| Formula | Space group | Theory | Maximum phonon energy [meV] |
|---|---|---|---|
| tetragonal Sc1 Te4 | No. 124 | r²SCAN | 28 |